Computed values

1. near-interface oxygen vacancy in the a-Al2O3/ZnO(11-20) stack, 4.2 Å into the amorphous Al2O3 from interface 1, at a site bonded to 3 Al: HISS (remark: one site in one model; one charge is only metastable; the same calculation in HSE06 missed its lab check) thermodynamic charge transition level ε(+1/0) referenced to the ZnO valence band maximum 4.22 eV